Crystal  Method  Remark  Thermochemical threshold energy at 0 K [eV]
the gas-phase dissociative ionization e⁻ + In(EtCp)Me2 → InMe2 + EtCp⁺ + 2 e⁻  ωB97M-V//ωB97X-D3(BJ)  not checked against measurements; a ground state's spin is unsure  10.47